{"formula": "TiZrO4", "sg": "No. 166", "case": "at 20 GPa", "xc": "r²SCAN", "mh* (harmonic average over directions) [m₀]": 0.732}
{"formula": "PbMg3S4", "sg": "R3m", "xc": "PBE", "remark": "doubtful", "mh* (harmonic average over directions) [m₀]": 2.280}
{"formula": "delafossite CuTaN2", "sg": "No. 166", "case": "-0.8% biaxial strain in the (10-10) plane", "xc": "RPBE+U", "mh* (harmonic average over directions) [m₀]": 0.322}
{"formula": "GaAlP2", "sg": "No. 115", "xc": "PBE", "mh* (harmonic average over directions) [m₀]": 0.279}
{"formula": "H4ScNF4", "sg": "I4/mcm", "case": "at 2 GPa", "xc": "GLLB-SC", "remark": "doubtful", "mh* (harmonic average over directions) [m₀]": 1.857}
{"formula": "B1 MgO", "xc": "LDA", "mh* (harmonic average over directions) [m₀]": 0.843}
{"formula": "InSbSe3", "sg": "No. 160", "case": "+1.5% biaxial strain in the (0001) plane, other dimensions held", "xc": "PBEsol+D3", "mh* (harmonic average over directions) [m₀]": 0.303, "elastic strain energy [meV/atom]": 4.585, "direction-averaged in-plane stress σip (positive for tension) [GPa]": 1.859}
{"formula": "C40 CrSi2", "case": "-1.2% uniaxial strain along [0001]", "xc": "r²SCAN", "mh* (harmonic average over directions) [m₀]": 1.133, "elastic strain energy [meV/atom]": 2.179, "applied uniaxial stress (σ > 0 for tension) [GPa]": -5.101, "experiment": "unstrained CrSi2 (C40, P6222): hole mass = 3.2 m_e (density-of-states)"}
{"formula": "Li2CuTeS3I", "sg": "Cm", "case": "+2% biaxial strain in the (010) plane", "xc": "GLLB-SC", "remark": "doubtful: the k-points may have missed a band edge, or a crossing of bands", "mh* (harmonic average over directions) [m₀]": 0.873}
{"formula": "LaLuO3", "sg": "No. 156", "xc": "PBE", "mh* (harmonic average over directions) [m₀]": 1.175}
{"formula": "anticotunnite Rb2S", "xc": "mBJ", "mh* (harmonic average over directions) [m₀]": 2.485}
{"formula": "Ge2SiN4", "sg": "No. 11", "case": "+1% biaxial strain in the (001) plane", "xc": "LDA", "mh* (harmonic average over directions) [m₀]": 1.253, "elastic strain energy [meV/atom]": 2.701, "direction-averaged in-plane stress σip (positive for tension) [GPa]": 3.878}
{"formula": "B3 ZnO", "case": "+3% biaxial strain in the (111) plane", "xc": "r²SCAN", "mh* (harmonic average over directions) [m₀]": 0.572, "elastic strain energy [meV/atom]": 16.74, "direction-averaged in-plane stress σip (positive for tension) [GPa]": 7.531, "experiment": "unstrained ZnO (wurtzite, P63mc): hole mass = 0.59 m_e"}
{"formula": "LuIn2GaO6", "sg": "R3", "xc": "LDA", "remark": "doubtful", "mh* (harmonic average over directions) [m₀]": 2.352}
{"formula": "W2Mo2Se3Te5", "sg": "P3m1", "xc": "rev-vdW-DF2", "remark": "doubtful: the gap is so narrow that the bands may be inverted", "mh* (harmonic average over directions) [m₀]": 0.718}
{"formula": "ScTaO4", "sg": "P-4m2", "xc": "r²SCAN", "mh* (harmonic average over directions) [m₀]": 1.269}
{"formula": "LaAlNb2O8", "sg": "C2", "xc": "LDA", "mh* (harmonic average over directions) [m₀]": 1.536}
{"formula": "Pb2Si3C5", "sg": "No. 156", "xc": "LAK", "mh* (harmonic average over directions) [m₀]": 0.340}
{"formula": "Pb6Se5Te", "sg": "No. 187", "xc": "r²SCAN", "mh* (harmonic average over directions) [m₀]": 0.324}
{"formula": "SiCO4", "sg": "No. 5", "case": "at 7.5 GPa", "xc": "PBEsol", "remark": "doubtful", "mh* (harmonic average over directions) [m₀]": 6.223}
{"formula": "Ga2SeS", "sg": "No. 186", "case": "-1% biaxial strain in the (0001) plane", "xc": "PBEsol+D3(BJ)", "mh* (harmonic average over directions) [m₀]": 0.299, "elastic strain energy [meV/atom]": 2.075, "direction-averaged in-plane stress σip (positive for tension) [GPa]": -1.379}
{"formula": "SnSi5C6", "sg": "No. 5", "case": "+0.8% biaxial strain in the (100) plane", "xc": "PBEsol", "mh* (harmonic average over directions) [m₀]": 0.483, "elastic strain energy [meV/atom]": 2.173, "direction-averaged in-plane stress σip (positive for tension) [GPa]": 3.939}
{"formula": "GeSi5N8", "sg": "Pm", "xc": "MS2", "mh* (harmonic average over directions) [m₀]": 1.093}
{"formula": "Ga4AlP5", "sg": "Imm2", "xc": "PBE", "mh* (harmonic average over directions) [m₀]": 0.230}
{"formula": "Ge3Si3N8", "sg": "No. 146", "xc": "PBEsol", "remark": "doubtful", "mh* (harmonic average over directions) [m₀]": 1.476}
{"formula": "Zn6SnO8", "sg": "No. 225", "xc": "r²SCAN", "mh* (harmonic average over directions) [m₀]": 0.845, "arithmetic mean of the Voigt and Reuss shear moduli [GPa]": 63.45, "Hill Young's modulus EH [GPa]": 168.0, "single-crystal elastic constant C11 [GPa]": 214.6, "single-crystal elastic constant C12 [GPa]": 131.0}
{"formula": "Rb2PbO3", "sg": "No. 63", "xc": "PBEsol", "remark": "doubtful", "mh* (harmonic average over directions) [m₀]": 2.222}
{"formula": "Ti2Si3C5", "sg": "No. 156", "case": "on the lattice of Hf2Si3C5", "xc": "PBEsol", "mh* (harmonic average over directions) [m₀]": 0.716}
{"formula": "K2RbBiCl6", "sg": "No. 225", "case": "at 1.5 GPa", "xc": "PBEsol", "mh* (harmonic average over directions) [m₀]": 0.809}
{"formula": "InGa5N6", "sg": "No. 8", "case": "+2% uniaxial strain along [001]", "xc": "LDA", "mh* (harmonic average over directions) [m₀]": 0.433, "elastic strain energy [meV/atom]": 4.660, "applied uniaxial stress (σ > 0 for tension) [GPa]": 6.368}
{"formula": "Ga3PAsSb", "sg": "No. 8", "xc": "PBE+D3(BJ)", "mh* (harmonic average over directions) [m₀]": 0.099}
{"formula": "Pb2SnHfO6", "sg": "No. 160", "case": "-4.5% uniaxial strain along [11-20], other dimensions held", "xc": "PBEsol", "mh* (harmonic average over directions) [m₀]": 0.779}